ZnIr$_5$Mg$_2$B$_2$ (P4/mbm, No. 127), (110) face | r²SCAN | electron work function: 4.4 eV